Computed values

r²SCAN+rVV10//rev-vdW-DF2 predicts that the bond scission of adsorbed CH$_{3}$CH$_{2}$C that gives CH$_{3}$CHC* and H* on platinum (111) (remark: the same calculation in rev-vdW-DF2 missed its lab check) has an activation barrier from the adsorbed reactant of 0.87 eV.